DFT results

compound; symmetry; system; functional; remark; result
hafnium zirconium oxide HfZrO4; Pc, no. 7; Va_Hf-W_Hf associate, polar orthorhombic phase, Hf and Zr in alternate (001) planes, charge -3, spin 1/2, about C1 symmetry, nucleus: Zr with 7 O at 1.94 to 2.46 Å, 3.87 Å from the atom with the most spin; r2SCAN on HSE06 geometries; "hardly checked against measurements for such a metal; the isotropic part is numerically unsure by about 3 MHz; the isotropic part lacks core polarization; in a test radical the isotropic part was over 25% off the all-electron value"; ⁹¹Zr isotropic hyperfine coupling constant -5.35 MHz
gas-phase ligand exchange Rh(acac)(cod) + SiH2I2 → Rh(cod)I + SiH2IOC(CH3)(CHC(CH3)(O)); -; acac: acetylacetonate, cod: 1,5-cyclooctadiene; ωB97X-D3(BJ); -; "length of the reacting Rh–O bond in the first reactant 2.05 Å; MBO(Rh–O) for the reacting bond in the first reactant 0.70; Hirshfeld charge of Rh in the first reactant 0.34 e; d(Si–I) of the reacting bond in the second reactant 2.41 Å; Mayer bond index for the Si-I bond that reacts in the second reactant 1.18; Hirshfeld charge on Si in the second reactant 0.24 e"
the aqueous oxidation of the Si-Ge bond of Si(GeH3)2(OH)-GeH3 (a cluster model of SiGe) by peracetic acid with HF; -; 3 further explicit waters, etchant at 1 mol/L, its parts already together, multistep oxidation; r2SCAN-D4/SMD//B3LYP-D4; "this method missed its lab check; ωB97M-V's barriers for Ge and SiGe are far above those from measured etch rates"; "Gibbs free energy of activation ΔG‡ at 25 °C for the greatest climb from the reactants or any previously reached minimum 65.5 kJ mol⁻¹; lg(k/s⁻¹) per bond from Eyring theory at 25 °C and c(preassociated etchant) = 1 mol/L 1.3"
C_i near the SiO2/4H-SiC(0001) and (000-1) interfaces (structure model 3); -; 4.8 Å into a-SiO2 from interface 1 (Si-face 4H-SiC(0001)/SiO2), coordinated by 1 O and 1 Si in charge state +2, by 1 O and 2 Si in charge state -2; TASK; "one site in one model; includes a wider rearrangement of the stack; the defect moves or rebonds away from this site; not converged with the cell's size; its depth differs with its charge; the same calculation in HSE06 missed its lab check"; effective electron correlation energy, U_eff, of the defect in charge state -1 -0.08 eV
wurtzite GaN; P63mc; Al on Ga's site next to Li on Ga's site, net spin 3 μB at charge +1 and 2 μB at charge 0; r2SCAN + one-dimensional multiphonon theory with HSE06 coupling; "the same atoms are lower as another defect; the spin is unsure; the carrier changes its orbital on the way; one charge would lose its carrier to a band; from an extrapolated curve; such values missed their lab check badly, and real capture can be far faster"; σ_p (direct multiphonon, 300 K, q = 0) 8.3e-18 cm²
amorphous InZnO_x (In/Zn = 1/2); -; "In atom (bonded to 6 O; 3.07 Å from the defect) at an O vacancy holding one H (charge -1; as H on metal; the missing O was bonded to 2 In and 2 Zn; nearest metals Zn at 1.9 Å, In at 1.9 Å, Zn at 2.4 Å, In at 2.6 Å and Zn at 3.0 Å)"; LAK on r2SCAN geometries; "such values missed their lab check, which had only other elements; a learned potential made the glass; it may ionize in a larger cell; metals trap two of the electrons, and in HSE06 such forms are almost never as stable as charge +1"; indium-115 quadrupolar coupling C_Q 135 MHz
monoclinic HfO2; P21/c; Ca on Hf's site next to interstitial Cu, charge 0, spin 1/2, about C1 symmetry, nucleus: O with 1 Cu at 1.93 Å and 3 Hf at 2.14 to 2.21 Å, 1.93 Å from the atom with the most spin; DD-PBE0 on HSE06 geometries; -; "¹⁷O isotropic hyperfine coupling constant -31.8 MHz; axial component of the ¹⁷O hyperfine tensor, (A∥ − A_iso)/2 -16.0 MHz; nuclear quadrupole coupling constant of ¹⁷O -2.99 MHz; ∫(ρ↑ − ρ↓) dV over the atom's Voronoi cell 0.087 electrons"
Ge(111), with one H on each top Ge atom, after replacing 4.8 H per nm² by F; -; removal of one surface atom as GeF(g), 1.25 nm² cell; RPBE//r2SCAN+rVV10; "not checked against measurements; an upper bound"; minimum removal energy over the sites sampled, any ligands coming from the surface 3.19 eV
clean In0.5Ga0.5As(110); -; "surface As atom (bonded to 2 Ga and In, and to Cl of the adsorbate; 0.6 Å below the adsorbate-free surface's top heavy atom) beside reacted Cl2 (split into Cl (on In) and Cl (on As)), at a coverage of 0.69/nm²"; HSE06 ΔSCF on r2SCAN+rVV10 geometries; "its lab check passed, but had no case like this; the alloy is an ordered stand-in; other products may be lower"; ΔBE(As 3d5/2) vs. the substrate peak 1.27 eV
aqueous cleavage of the Ge-O bond of GeH(GeH3)2-OH (a cluster model of germanium) by OH⁻; -; microsolvated by 3 extra waters, 1 mol/L etchant, associative route; LC-ωPBE-D3(BJ)/SMD//B3LYP-D4; "this method missed its lab check; the change with temperature is unreliable"; log10 of the per-bond transition state theory rate in s⁻¹ at 80 °C in 1 M etchant 5.4
solid Cr(C10H15N)(CO)3 (C10H15N has SMILES CC(c1ccccc1)N(C)C); -; crystallizing as discrete molecules in P212121, with Z = 4 for the primitive cell; r2SCAN-D4//rev-vdW-DF2; the same calculation in rev-vdW-DF2 missed its lab check on differences between like compounds; "static energy of sublimation ΔE_sub, phonons and molecular vibrations excluded 110.1 kJ mol⁻¹; heat of sublimation at 298 K 104.5 kJ mol⁻¹; D4 dispersion contribution to the static sublimation energy 61.2 kJ mol⁻¹"
a Ge dangling bond (backed by two Ge and one Si) with added Cl near the interface of SiO2 on relaxed Si0.25Ge0.75(001); -; 0.5 Å into the Si0.25Ge0.75 from interface 2; r2SCAN; "one site in one model; the site was built around H, so may be tight; a lower structure may be missing; not checked against measurements"; "energy required to remove the Cl atom to a free neutral atom at fixed defect charge 0 3.48 eV; binding energy of Cl in the p-type limit (E_F at the Si0.25Ge0.75 VBM, free-atom reference, positive if bound) 3.48 eV; binding energy relative to an isolated Cl atom with the Fermi level at midgap of Si0.25Ge0.75 (positive = bound) 3.38 eV; Cl binding energy relative to the gas-phase atom (positive when bound, electron chemical potential at the Si0.25Ge0.75 CBM) 3.14 eV"